| Compound | Space group | System | Functional | Cell volume per atom [Å³/atom] |
|---|---|---|---|---|
| Ga5NPAs3 | Cm, #8 | under an applied pressure of 4 GPa | PET-OMat-S+D3(BJ) (machine-learned potential) | 18.7 |
| Fe7Al | I4/mmm, #139 | - | DFT (LDA) | 10.6 |
| Y3PdZn2Al3 | P-62m, #189 | - | MS-B86bl | 20.3 |
| MnPtCoSn | F-43m, #216 | - | MACE-MPA-0 (machine-learned potential) | 15.3 |